DFT results

## MgPdGa in P-62m
SevenNet-0 (machine-learned potential) results
GH: 18.20 GPa
isotropic Young's modulus in the Voigt–Reuss–Hill (VRH) scheme: 50.92 GPa
elastic constant C11: 126.4 GPa
elastic constant C12: 88.85 GPa
elastic constant C13: 77.31 GPa
elastic constant C33: 77.30 GPa

## Sr3CaN2H2 in R-3m
PET-OMAD-S (machine-learned potential) results
GH: 32.93 GPa
isotropic Young's modulus in the Voigt–Reuss–Hill (VRH) scheme: 79.61 GPa
ω_max(Γ) of the simulation cell: 790.3 cm⁻¹
mixing enthalpy with respect to Fd-3m Sr2NH and Fd-3m Ca2NH: 13.50 meV per atom
isotropic Poisson ratio (VRH): 0.209
isotropic aggregate VP: 4.857 km s⁻¹